Within LDA, Sn₂ZrHfS₄Se₄ (space group P3m1, No. 156) (superlattice period 2 + 2) is found to have a hole effective mass m_h* harmonically averaged over directions of 0.614 m_e.
A sheet of BeSiCS was studied in PBE+D3(BJ) (remark: doubtful), where its ionization energy equals 4.87 eV.
Within r2SCAN+D3(BJ), a two-dimensional (2D) nanosheet of CuI (bilayer, 180° twist, I on top of I) is found to have an electron affinity of 2.62 eV.
Ag (space group Fm-3m, No. 225) was studied in r2SCAN+rVV10, where its density of states within about 0.4 eV of the Fermi energy equals 0.253 states/eV per atom, its direction-averaged Drude plasma frequency equals 9.369 eV and its product of resistivity and electron mean free path, averaged over directions equals 8.457 10⁻¹⁶ Ω m². In experiments on Ag (Fm-3m), the plasma energy is 9.2 eV (optical constants).
Ge2STe (space group Cm) was studied in PET-MAD-S 1.6 (machine-learned potential) (remark: doubtful: it relaxed to a cell whose proportions differ from the given one's by over 8%), where its E_form equals -0.09 eV per atom.
hcp Mg (space group P63/mmc) was studied in GGA-PBEsol, where its density of states within about 0.4 eV of the Fermi energy equals 0.407 states/eV per atom.
ordered Zr₀.₅Ti₀.₅Se₂ (space group P-3m1, No. 164) was studied in PBE+D3(BJ), where its density ρ equals 5.631 g/cc, its average nearest-neighbour interatomic distance equals 2.616 Å, its a-axis length equals 3.615 Å, its unit cell dimension c equals 11.85 Å and its mean separation ⟨d⟩ between selenium and its 3 closest neighbors equals 2.616 Å.
Within r²SCAN, VTiSiGe (space group Pmmm, No. 47) (superlattice period 2 + 2) is found to have a density ρ of 5.766 g/cc, an average nearest-neighbour interatomic distance of 2.533 Å, an a-axis length of 3.496 Å, a b of 4.425 Å, a unit cell dimension c of 14.86 Å and a mean separation ⟨d⟩ between silicon and its 12 closest neighbors of 2.730 Å.
Within LAK, MoSiC₂ (space group P6₃mc, No. 186) is found to have a density of states within about 0.4 eV of the Fermi energy of 0.390 states/eV per atom.
ordered In₀.₅Al₀.₅As (space group Pmc2₁, No. 26) was studied in GGA-PBEsol, where its V/N equals 25.3 A^3/atom.
ordered ZrS₁.₅Te₀.₅ (space group C2, No. 5) was studied in GGA-PBE, where its V/N equals 34.3 A^3/atom.
Within mBJ, Li₃PSe₂S₂ (space group P-42m, No. 111) (superlattice period 2 + 2) is found to have a hole effective mass m_h* harmonically averaged over directions of 2.069 m_e.